DFT results

formula; system; method; remark; result
F-terminated amorphous HfO2 (6.7 F nm⁻²); "reaction MoO2Cl2 → MoO2Cl* + Cl* at a full inhibitor layer of (dimethylamino)trimethylsilane (bound by SiMe3(NMe2) + F* → C2H6N* + SiC3H9F; 2.5 per nm²), less one molecule per cell,, 1.19 nm² surface unit cell"; optB88-vdW//r2SCAN+rVV10; "not checked against measurements; one patch of a glass that a learned potential made; the slab has a lower form"; "transition-state energy (relative to the separated reactants) -0.43 eV; activation barrier (from the adsorbed state) 0.86 eV; shift of the transition-state energy by the inhibitor (inhibited less uninhibited surface, each at its best site) 0.33 eV; reaction energy (from the separated reactants to the adsorbed products) -0.89 eV"
pristine (100) surface of TiN; "H2O adsorbed on a full inhibitor layer of butanal (bound by butanal → C4H7O* + ½ H2; 5.6 per nm²), 1.78 nm² surface unit cell"; r2SCAN+rVV10; "this method missed its lab check on layers' densities and losses; includes a rearrangement of the surface"; molecular adsorption energy (negative if bound) -1.09 eV